Simulation summary

Calculations on Ge on Si's site next to N on Si's site in diamond cubic Si (space group Fd-3m) (charge 0, spin 1/2, about C3v symmetry, nucleus: Si with 4 Si at 2.35 to 2.36 Å, 5.86 Å from the atom with the most spin, mean of 3 alike) with r2SCAN on HSE06 geometries (remark: sensitive to the k-mesh) yield a ∫(ρ↑ − ρ↓) dV over the atom's Voronoi cell of 0.020 electrons.
With DD-PBE0 on HSE06 geometries, we obtain for a defect pair of a carbon vacancy defect and a silicon vacancy defect in 3C-CSi (space group No. 216) (3C polytype, charge +1, spin 3/2, about C3v symmetry, nucleus: Si with 4 C at 1.84 to 1.89 Å, 1.84 Å from the atom with the most spin, mean of 6 alike) (remark: a state with opposed spins is lower; not HSE06's ground state) a ∫(ρ↑ − ρ↓) dV over the atom's Voronoi cell of 0.013 electrons.
With r2SCAN on HSE06 geometries, we obtain for a tungsten interstitial defect in monoclinic HfO2 (charge -1, spin 1/2, about C1 symmetry, nucleus: Hf with 7 O at 2.04 to 2.23 Å, 5.24 Å from the atom with the most spin) a ∫(ρ↑ − ρ↓) dV over the atom's Voronoi cell of 0.011 electrons.
Calculations on O on N's site in beta-Si3N4 (space group P63/m) (charge -2, spin 1/2, on the N site with 3 Si at a mean 1.74 Å, about C1 symmetry, nucleus: Si with 4 N at 1.71 to 1.74 Å, 5.1 Å from the atom with the most spin) with DD-PBE0 on HSE06 geometries (remark: this charge is never the stable one) yield a ∫(ρ↑ − ρ↓) dV over the atom's Voronoi cell of 0.007 electrons.